First-principles data

Calculations on the gas-phase dissociation MnCp(CO)(NH3)⁻ (in loosely held pieces) → MnCp(NH3)⁻ (as loosely held pieces) + CO with ωB97M-V//ωB97X-D3(BJ) (remark: not checked against measurements; spin-contaminated) yield a D(0 K) of 0.49 eV.

Calculations on (2,4-dimethylpentadienyl)(ethylcyclopentadienyl)ruthenium adsorbed on bare α-MoO3(010) (coverage 0.77 per nm², intact) with r2SCAN+rVV10 (remark: the gap nearly closes, so it's sensitive to the cell and method) yield a shortest nonbonded H···O distance between adsorbate H and surface O of 2.44 Å, a maximum change in Ru–C bond length upon adsorption of 0.075 Å and a largest change in C–C bond distance upon adsorption of -0.013 Å.

With HSE06-D3(BJ)//r2SCAN+rVV10, we obtain for the reaction PH2C(CH3)3(g) → PHC(CH3)3* + H* (dissociative adsorption; PHC(CH3)3 goes to the Si rest atom and H to the Si adatom) at an adatom and the nearest rest atom (bare Si and bare Si) on clean Si(111) 2×2 surface with Si adatoms (1.54 nm² cell) (remark: r2SCAN+rVV10 missed its lab check on barriers; the path was followed in a higher electronic state; the surface has already gained unpaired spins) a transition-state energy relative to the adsorbed state of 0.41 eV.

Calculations on Sn-doped cubic BN (F-43m) with 3.12% of the B sites substituted (2.7×10²¹ cm⁻³) (periodic array of neutral dopants, at the undoped r2SCAN lattice, no spin-orbit coupling) with HSE06 on r2SCAN geometries (remark: not checked against measurements) yield a Fermi energy measured from the bottom of the conduction band of 0.736 eV.

With r2SCAN, we obtain for an O atom (of a hydroxyl; neighbours Ga at 2.12 Å (which has 5 O), In at 2.15 Å (5 O), In at 2.27 Å (6 O); H at 0.975 Å; 0.97 Å from the defect) at interstitial H (charge -1; as a hydroxyl; nearest metals In at 2.4 Å, Ga at 2.5 Å, In at 2.8 Å, In at 2.8 Å and In at 3.2 Å) in amorphous indium gallium zinc oxide with an atomic ratio of In:Ga:Zn = 2:1:1 (remark: not checked against measurements; a learned potential made the glass; it may ionize in a larger cell; metals trap two of the electrons, and in HSE06 such forms are almost never as stable as charge +1; includes a lasting rearrangement of the glass; without the cell's charged background, about 0.2 eV higher per unit of positive charge; with the core hole its sign may differ) an O 1s BE shift (initial state only) vs. mean O BE of the defect-free film of 0.85 eV and an initial-state contribution to the O 1s binding energy shift, referenced to the same atom with no defect present of 0.72 eV.

Calculations on the second transition state in the aqueous oxidation of the Si-Si bond of Si(OH)3-Si(SiH3)2GeH3 (a cluster model of SiGe) by H2O2 (3 further explicit waters, etchant at 1 mol/L, multistep oxidation; at this point: Si-O forms, Si-Si breaks, O-O breaks and H transfer) with ωB97M-V/SMD//B3LYP-D4 yield a WBI of the Si–Si bond to the leaving group of 0.59, an IAO atomic charge at the Si centre of 1.65 e and a q_IAO(leaving Si) of -0.16 e.

With ωB97M-V//ωB97X-D3(BJ), we obtain for the gas-phase dissociation S(OiPr)2⁺ → S(OiPr)⁺ + OiPr (remark: not checked against measurements) a D(0 K) of 3.57 eV.

Calculations on a W atom (bonded to 4 N, and to O of the surface) of intact adsorbed W(NtBu)2(NMe2)2 on bare MgO(100) (coverage 0.57 per nm²) with r2SCAN ΔSCF on r2SCAN+rVV10 geometries (remark: its lab check passed, but had no case like this; its calibration, in a metal, may not carry over; less sure for a transition metal in a compound) yield a W 4f7/2 core-level binding energy (CLBE, from the surface's pre-adsorption vacuum level, aligned to one measured peak) of 37.94 eV.

With ωB97M-V/SMD//B3LYP-D4, we obtain for the first transition state in the aqueous oxidation of the Ge-Si bond of Ge(OH)3-SiH3 (a cluster model of SiGe) by H2O2 with NH3 (3 further explicit waters, etchant at 1 mol/L, its parts already together, multistep oxidation; at this point: Si-O forms) a WBI of the Ge–Si bond to the leaving group of 0.89, an IAO atomic charge at the Ge centre of 1.31 e and a q_IAO(leaving Si) of 0.45 e.

With PBEsol, we obtain for Cl diffusion along the coincidence interface of Cu(111) with β-Si3N4(0001) (matched at 9:1 surface cells, rotated by 0°, Si3N4 strained by -0.3% and -0.3%) (remark: the same calculation in r2SCAN missed its lab check; an idealized interface; may depend on the cell's width) an activation energy difference relative to bulk diffusion, along the easiest direction of -0.05 eV and an activation enthalpy of s·δ·Dgb relative to volume diffusion, lowest-energy direction of -1.44 eV.

With r2SCAN, we obtain for an O atom (bonded to 3 Ga; 2.97 Å from the defect) at an O vacancy (charge +2; the missing O was bonded to 3 Ga; nearest metals Ga at 2.0 Å, Ga at 2.2 Å, Ga at 2.6 Å, Ga at 3.1 Å and Ga at 3.4 Å) in non-crystalline Ga2O3 (remark: not checked against measurements; a learned potential made the glass; without the cell's charged background, about 0.2 eV higher per unit of positive charge; with the core hole its sign may differ) an O 1s BE shift (initial state only) vs. mean O BE of the defect-free film of 0.11 eV and an initial-state contribution to the O 1s binding energy shift, referenced to the same atom with no defect present of 0.04 eV.

Calculations on a Ga atom (neighbours O at 1.77, 1.87 and 1.90 Å; H at 1.74 Å; nearest metal Ga at 3.15 Å; 1.74 Å from the defect) at an O vacancy holding one H (charge +1; as H on metal; the missing O was bonded to 1 In and 2 Ga; nearest metals Ga at 1.8 Å, Ga at 1.9 Å, In at 2.4 Å, Ga at 3.2 Å and Ga at 3.5 Å) in amorphous indium gallium zinc oxide with an atomic ratio of In:Ga:Zn = 1:4:1 with r2SCAN ΔSCF (remark: not checked against measurements; a learned potential made the glass; without the cell's charged background, about 0.2 eV higher per unit of positive charge) yield a XPS chemical shift ΔEb of the Ga 2p level relative to its mean in the defect-free film of 0.37 eV.

Calculations on a Ga atom (bonded to 5 O; 3.45 Å from the defect) at interstitial H (charge -1; as H on metal; nearest metals In at 1.8 Å, In at 2.1 Å, Ga at 2.7 Å, In at 3.2 Å and Ga at 3.4 Å) in In-Ga-O in the amorphous phase (In:Ga at. ratio 1:1) with LAK on r2SCAN geometries (remark: such values missed their lab check; a learned potential made the glass; usually not the lowest form at this charge; includes a lasting rearrangement of the glass) yield a quadrupole interaction constant C_Q of the ⁷¹Ga nucleus of -13.3 MHz.

With HSE06 on r2SCAN geometries, we obtain for an O atom (bonded to 3 In and 1 Zn at 2.12 to 2.20 Å) in amorphous indium gallium zinc oxide with an atomic ratio of In:Ga:Zn = 5:1:6 (defect-free, quenched sample 6) (remark: such values missed their lab check; a learned potential made the glass) a C_Q(¹⁷O) of -2.66 MHz.

With ωB97X-D3(BJ), we obtain for gaseous La(NH2)(OEt)2 (name: amidodiethoxolanthanum) a ZPVE of 4.429 eV.

Calculations on GaAs (F-43m) with Ca on 3.12% of the Ga sites (6.9×10²⁰ cm⁻³) (periodic array of neutral dopants, at the undoped r2SCAN lattice, no spin-orbit coupling) with r2SCAN (remark: not checked against measurements) yield a valence-band shift ΔEv relative to the undoped crystal, aligned at the host cores of 0.059 eV, a VBM spectral weight of 90 %, a Ca-projected weight of the valence-band edge of 2.9 %, a doping-induced conduction band edge shift (aligned at the host cores) of 0.047 eV, a spectral weight PKm(k) of the conduction band edge state of 90 % and a fraction of the conduction band edge state on calcium of 0.0 %.